DFT results

[r2SCAN] K2HfTe3 [C2/m], (10-1) surface: VBM depth below vacuum = 4.69 eV
[r2SCAN+rVV10] Ba6ZrO8(111) [No. 225]: surface energy = 0.83 J/m2
[r2SCAN with the coupling to phonons] V3Mo2Ru [No. 65]: electronic heat capacity coefficient calculated with r2SCAN, after any correction for spin-orbit interaction = 9.55 mJ/(mol K²)
[r2SCAN+rVV10] Sr2Y3Te6(131) [No. 12]: vacuum work function = 3.09 eV